Ta₂LiNaO₆ [Cmmm, No. 65] by SevenNet-l3i5 (machine-learned potential) (remark: without LO-TO splitting) => highest-frequency Γ mode without LO–TO splitting 871 cm⁻¹